First-principles data

The reaction O-H* + Ru(dmbd)(CO)3 → O-Ru(CO)3(dmbd·H)* (Ru(dmbd)(CO)3 = tricarbonyl(2,3-dimethylbutadiene)ruthenium) on amorphous MoO3 with 4.1 OH per nm² (a model of molybdenum's native oxide) (1.46 nm² cell, gas at 10 Pa) was studied in transition-state theory on optB88-vdW//r2SCAN+rVV10 (remark: r2SCAN+rVV10 missed its lab check on sticking probabilities; a lower path may exist; a structure isn't fully relaxed; an electron probably moves on adsorption; one patch of a glass that a learned potential made; the path was followed in a higher electronic state; the product can fall back, so it assumes a further step that takes 1 s), where its log10 of the net rate per site in s⁻¹ at 150 °C, for this reaction in the absence of competing ones equals -1.1, its log10 of the net rate per site in s⁻¹ at 250 °C, for this reaction in the absence of competing ones equals -3.7, its log10 of the net rate per site in s⁻¹ at 350 °C, for this reaction in the absence of competing ones equals -5.4 and its log10 of the net rate per site in s⁻¹ at 450 °C, for this reaction in the absence of competing ones equals -6.7.
Within transition-state theory on r2SCAN+rVV10, the reaction N-H* + Hf(NO3)4 → N-Hf(NO3)3* + HNO3 at a full inhibitor layer of acetic acid (bound by AcOH + NH2* → C2H3O2* + NH3; 4.3 per nm²), less one molecule per cell, on a-Si₃N₄ slab terminated by NH₂ (4.3 nm⁻²) and NH (4.3 nm⁻²) (1.16 nm² cell, gas at 10 Pa) (remark: not checked against measurements; its edge-sharing tetrahedra may be unusually reactive; one patch of a glass that a learned potential made; the slab has a lower form; with estimated vibrations) is found to have a log10 of the net rate per site in s⁻¹ at 150 °C, for this reaction in the absence of competing ones of -2.5, a log10 of the net rate per site in s⁻¹ at 250 °C, for this reaction in the absence of competing ones of -2.0 and a log10 of the net rate per site in s⁻¹ at 350 °C, for this reaction in the absence of competing ones of -2.2.
Within transition-state theory on HSE06-D3(BJ)//r2SCAN+rVV10, the reaction O-H* + Ru(C6H6)(chd) → O-Ru(chd)(C6H6·H)* (Ru(C6H6)(chd) = (benzene)(1,3-cyclohexadiene)ruthenium) on amorphous Ta₂O₅ with 4.7 OH per 100 Å² of surface (1.27 nm² cell, gas at 10 Pa) (remark: r2SCAN+rVV10 missed its lab check on sticking probabilities; a lower path may exist; one patch of a glass that a learned potential made; the product can fall back, so it assumes a further step that takes 1 s; the slab has a lower form; with estimated vibrations) is found to have a log10 of the net rate per site in s⁻¹ at 150 °C, for this reaction in the absence of competing ones of -11.3, a log10 of the net rate per site in s⁻¹ at 250 °C, for this reaction in the absence of competing ones of -10.2, a log10 of the net rate per site in s⁻¹ at 350 °C, for this reaction in the absence of competing ones of -10.9 and a log10 of the net rate per site in s⁻¹ at 450 °C, for this reaction in the absence of competing ones of -11.4.
Within transition-state theory on rev-vdW-DF2//r2SCAN+rVV10, the reaction Ru(tmm)(CO)3 → Ru(tmm)(CO)2* + CO (Ru(tmm)(CO)3 = tricarbonyl(trimethylenemethane)ruthenium) at a full inhibitor layer of butyl(dimethylamino)dimethylsilane (bound by SiMe2(nBu)(NMe2) + H* → SiC6H15* + C2H7N; 0.7 per nm²) on SiOCH, modeled as methylated amorphous SiO₂ with 2.8 Si-CH₃ and 1.4 OH per nm² (1.45 nm² cell, gas at 10 Pa) (remark: not checked against measurements; from a constrained structure, not a true saddle; one patch of a glass that a learned potential made; the slab may have a lower form; with estimated vibrations) is found to have a log10 of the net rate per site in s⁻¹ at 150 °C, for this reaction in the absence of competing ones of -19.1, a log10 of the net rate per site in s⁻¹ at 250 °C, for this reaction in the absence of competing ones of -15.5 and a log10 of the net rate per site in s⁻¹ at 350 °C, for this reaction in the absence of competing ones of -13.0.
The reaction C6H9* + H2 → hexyne + H* at a full inhibitor layer of 3-hexyne (bound by hexyne → C6H9* + ½ H2; 2.7 per nm²) on bare Cu(111) (1.48 nm² cell, gas at 10 Pa) was studied in transition-state theory on optB88-vdW//r2SCAN+rVV10 (remark: r2SCAN+rVV10 missed its lab check on layers' densities and losses; a higher saddle may lie on the way; the loss may only thin the layer), where its log10 of the net rate per site in s⁻¹ at 150 °C, for this reaction in the absence of competing ones equals -6.2, its log10 of the net rate per site in s⁻¹ at 250 °C, for this reaction in the absence of competing ones equals -4.4, its log10 of the net rate per site in s⁻¹ at 350 °C, for this reaction in the absence of competing ones equals -3.2 and its log10 of the net rate per site in s⁻¹ at 450 °C, for this reaction in the absence of competing ones equals -2.3.
The reaction BuSH → SBu* + H* (by S-H scission; BuSH = butanethiol) on amorphous HfO2 with 6.7 F per nm² (1.19 nm² cell, gas at 10 Pa) was studied in transition-state theory on r2SCAN+rVV10 (remark: this method missed its lab check on sticking probabilities; includes a rearrangement of the surface; one patch of a glass that a learned potential made; the product can fall back, so it assumes a further step that takes 1 s; the slab has a lower form; with estimated vibrations), where its log10 of the net rate per site in s⁻¹ at 150 °C, for this reaction in the absence of competing ones equals -10.6, its log10 of the net rate per site in s⁻¹ at 250 °C, for this reaction in the absence of competing ones equals -10.0, its log10 of the net rate per site in s⁻¹ at 350 °C, for this reaction in the absence of competing ones equals -10.6 and its log10 of the net rate per site in s⁻¹ at 450 °C, for this reaction in the absence of competing ones equals -11.1.
The reaction [C5H6O2]H* + Ta(NMe2)5 → [C5H6O2]Ta(NMe2)4* + HNMe2 (Ta(NMe2)5 = pentakis(dimethylamido)tantalum) at a full inhibitor layer of acetylacetone (enol) (bound by Hacac → C5H7O2* + ½ H2; 2.5 per nm²) on bare Ru(0001) (1.57 nm² cell, gas at 10 Pa) was studied in transition-state theory on rev-vdW-DF2//r2SCAN+rVV10 (remark: not checked against measurements; from a constrained structure, not a true saddle; with estimated vibrations), where its log10 of the net rate per site in s⁻¹ at 150 °C, for this reaction in the absence of competing ones equals -6.4, its log10 of the net rate per site in s⁻¹ at 250 °C, for this reaction in the absence of competing ones equals -6.5 and its log10 of the net rate per site in s⁻¹ at 350 °C, for this reaction in the absence of competing ones equals -6.5.
The reaction ZrCp(NMe2)3 → C11H22N3Zr* + H* (by C-H scission; ZrCp(NMe2)3 = (cyclopentadienyl)tris(dimethylamido)zirconium) on W(110) (clean surface) (1.13 nm² cell, gas at 10 Pa) was studied in transition-state theory on rev-vdW-DF2//r2SCAN+rVV10 (remark: this method missed its lab check on sticking probabilities; assumes that the H is carried off; crowded by its periodic images; the adsorbed molecule has a nearly broken bond), where its log10 of the net rate per site in s⁻¹ at 150 °C, for this reaction in the absence of competing ones equals 2.5, its log10 of the net rate per site in s⁻¹ at 250 °C, for this reaction in the absence of competing ones equals 3.8, its log10 of the net rate per site in s⁻¹ at 350 °C, for this reaction in the absence of competing ones equals 4.1 and its log10 of the net rate per site in s⁻¹ at 450 °C, for this reaction in the absence of competing ones equals 4.1.
The reaction [C2H6N]* + RuCp2 → C5H5* + [C2H6N]Ru(C5H5) (RuCp2 = bis(cyclopentadienyl)ruthenium) at a full inhibitor layer of bis(dimethylamino)dimethylsilane (bound by SiMe2(NMe2)2 → SiC4H12N* + C2H6N*; 1.1 per nm²) on clean TiN (100) facet (1.78 nm² cell, gas at 10 Pa) was studied in transition-state theory on optB88-vdW//r2SCAN+rVV10 (remark: not checked against measurements; a structure isn't fully relaxed; an upper limit; assumes that the by-product leaves freely; from a constrained structure, not a true saddle; its electronic state is in doubt; the final products' energy is unknown; with estimated vibrations), where its log10 of the net rate per site in s⁻¹ at 150 °C, for this reaction in the absence of competing ones equals -33.4, its log10 of the net rate per site in s⁻¹ at 250 °C, for this reaction in the absence of competing ones equals -27.0 and its log10 of the net rate per site in s⁻¹ at 350 °C, for this reaction in the absence of competing ones equals -22.6.
Within transition-state theory on rev-vdW-DF2//r2SCAN+rVV10, the reaction [C6H6N]* + MoCl5 → Cl* + [C6H6N]MoCl4 at a full inhibitor layer of aniline (bound by aniline + OH* → C6H6N* + H2O; 4.5 per nm²), less one molecule per cell, on amorphous Al₂O₃ with 7.2 OH per 100 Å² of surface (1.11 nm² cell, gas at 10 Pa) (remark: not checked against measurements; from a constrained structure, not a true saddle; one patch of a glass that a learned potential made; the slab has a lower form; with estimated vibrations) is found to have a log10 of the net rate per site in s⁻¹ at 250 °C, for this reaction in the absence of competing ones of -2.6, a log10 of the net rate per site in s⁻¹ at 400 °C, for this reaction in the absence of competing ones of -2.6 and a log10 of the net rate per site in s⁻¹ at 550 °C, for this reaction in the absence of competing ones of -2.5.
Within transition-state theory on r2SCAN+rVV10, the reaction Hf(NO3)4 → Hf(NO3)3* + NO3* on amorphous WO₃, OH coverage 4.1 nm⁻² (native WOx model) (1.46 nm² cell, gas at 10 Pa) (remark: this method missed its lab check on sticking probabilities; one patch of a glass that a learned potential made; the product can fall back, so it assumes a further step that takes 1 s; the saddle covers only part of the step; with estimated vibrations) is found to have a log10 of the net rate per site in s⁻¹ at 150 °C, for this reaction in the absence of competing ones of -1.0, a log10 of the net rate per site in s⁻¹ at 250 °C, for this reaction in the absence of competing ones of -2.9, a log10 of the net rate per site in s⁻¹ at 350 °C, for this reaction in the absence of competing ones of -4.7 and a log10 of the net rate per site in s⁻¹ at 450 °C, for this reaction in the absence of competing ones of -6.1.
Within transition-state theory on r2SCAN+rVV10, the reaction MoCp2H2 → C10H11Mo* + H* (by C-H scission; MoCp2H2 = bis(cyclopentadienyl)dihydridomolybdenum) at a full inhibitor layer of acetic acid (bound by AcOH → C2H3O* + O* + ½ H2; 3.9 per nm²), less one molecule per cell, on Mo(110) (clean surface) (1.54 nm² cell, gas at 10 Pa) (remark: not checked against measurements; a spectator ligand has slipped on or left its metal; no path to this product was searched; the inhibitors move aside, over an unknown barrier; with estimated vibrations) is found to have a log10 of the net rate per site in s⁻¹ at 150 °C, for this reaction in the absence of competing ones of -5.5, a log10 of the net rate per site in s⁻¹ at 250 °C, for this reaction in the absence of competing ones of -3.1 and a log10 of the net rate per site in s⁻¹ at 350 °C, for this reaction in the absence of competing ones of -2.8.